Simulation summary

Within r2SCAN, Y₂Ge₃N₄ (space group P2₁/c) is found to have a total magnetic moment per atom of 0.00 μB per atom.
Within r2SCAN, Mn₅TeCl₉ (space group P2₁2₁2) is found to have a ΔE_f of -1.45 eV/atom.
Within r2SCAN+rVV10, Ti₂AsF (space group P4bm) (remark: the magnetic order is undecided) is found to have a total magnetic moment per atom of 0.12 μB per atom.
Within HSE06, Co₃AlTiO₈ (space group R3̄m) is found to have a total magnetic moment per atom of 0.00 μB per atom.
Within r2SCAN, ThN (space group P6₃/mmc) is found to have a volumetric mass density of 11.70 g/cm^3, a formation energy ΔE_cp relative to the most competing phases of 432 meV per atom, a cohesive energy of 6.66 eV/atom and a total density of states (TDOS) at E_F of 0.67 per eV per atom. In experiments on ThN (Fm-3m), the density is 11.9 g/cm³ and the cohesive energy is 1426 kJ/mol (heats of formation).
Within r2SCAN+rVV10, Cr2RuSb6 (space group I4/mmm) is found to have a mean atomic volume of 23.1 A^3/atom.
Within r2SCAN, Na₂RhSnO₆ (space group P2₁/c) is found to have a total magnetic moment per atom of 0.00 μB per atom.
AuAl₅Si₄ (space group Amm2) was studied in r2SCAN, where its total magnetic moment per atom equals 0.00 μB per atom.
Ca₃ScAlSb₄ (space group C2/m) was studied in r2SCAN, where its mean atomic volume equals 28.8 A^3/atom.
SrNi₂C₂ (space group Pm) was studied in r2SCAN, where its total magnetic moment per atom equals 0.00 μB per atom.
Within r2SCAN+rVV10, Ir₃Pt₂P₂ (space group R3̄m) is found to have a mean atomic volume of 14.8 A^3/atom.
Within r2SCAN, the (0001) surface of Nb11Tc7O52 (space group P3) is found to have a surface energy of 0.08 J/m2.